At the r²SCAN level, Pd2Au2Cu(110) (space group C2/m) (10.6 Å thick) shows a mean nearest-neighbour distance of 2.653 angstrom, a slab thickness between the outermost nuclei of 9.844 angstrom and a shortest interatomic distance of 2.567 angstrom.
According to HSE06, calcium pyroniobate(110) (space group C2/m) (16.4 Å thick) has a mean nearest-neighbour distance of 1.920 angstrom, a slab thickness between the outermost nuclei of 15.45 angstrom and a shortest interatomic distance of 1.807 angstrom.
According to r²SCAN, the (100) surface of MgNiO3 (space group Pnma) (7.7 Å film) has a mean nearest-neighbour distance of 1.847 angstrom, a slab thickness between the outermost nuclei of 6.805 angstrom and a shortest interatomic distance of 1.745 angstrom.
At the r²SCAN level, MnPd2Sn(110) (space group Fm-3m) (8.9 Å thick) shows a mean nearest-neighbour distance of 2.701 angstrom, a slab thickness between the outermost nuclei of 7.094 angstrom and a shortest interatomic distance of 2.653 angstrom.
At the r²SCAN level, NbVMo2(110) (space group Fm-3m) (4.4 Å thick) shows a mean nearest-neighbour distance of 2.517 angstrom, a slab thickness between the outermost nuclei of 2.421 angstrom and a shortest interatomic distance of 2.463 angstrom.
According to PBEsol, a (010) film of MgZrNi2 (slab thickness of about 10 Å, indexed in the ordered cell, Mg atoms nearest the surface replaced with Cd) has a mean nearest-neighbour distance of 2.497 angstrom, a thickness between the outermost atoms of 8.385 angstrom and a distance from a substituent to the closest unsubstituted atom of the slab of 2.612 angstrom.
At the PBEsol level, NbMoCo4(10-10) (space group P-3m1) (4.0 Å thick) shows a mean nearest-neighbour distance of 2.341 angstrom, a slab thickness between the outermost nuclei of 2.739 angstrom and a shortest interatomic distance of 2.279 angstrom.
At the HSE06 level, SrSnS2(100) (space group P2_1/m) (12.6 Å thick) shows a mean nearest-neighbour distance of 2.718 angstrom, a slab thickness between the outermost nuclei of 12.80 angstrom and a shortest interatomic distance of 2.498 angstrom.